Simulation summary

amorphous In-Zn oxide (In:Zn = 1:3), O atom (bonded to 2 In and 1 Zn; to 3 In and 1 Zn without the defect; 1.34 Å from the defect) at interstitial H (charge +1; as a hydroxyl; nearest metals Zn at 2.4 Å, Zn at 2.5 Å, In at 2.6 Å, In at 2.7 Å and In at 2.7 Å) | LAK on r²SCAN geometries (remark: such values missed their lab check; a learned potential made the glass) | nuclear quadrupole coupling constant C_Q of ¹⁷O: 3.09 MHz
gaseous SiCl(OMe)2, name: chlorodimethoxosilicon | binary-encounter-Bethe (BEB) theory on G0W0 levels//ωB97X-D3(BJ) (remark: not checked against measurements) | total electron ionization cross section at 10 eV: 0.151 Å² | total electron ionization cross section at 12 eV: 0.431 Å² | total electron ionization cross section at 15 eV: 1.91 Å² | total electron ionization cross section at 20 eV: 5.21 Å² | total electron ionization cross section at 30 eV: 10.2 Å² | total electron ionization cross section at 50 eV: 14.5 Å²